Within r²SCAN+rVV10, Bi3Te in Pmmn is found to have a SOC-corrected formation energy of -0.021 eV atom⁻¹. Ca3Sm2PuN6 in C2/m was studied in r²SCAN, where its SOC-corrected formation energy equals -1.449 eV atom⁻¹.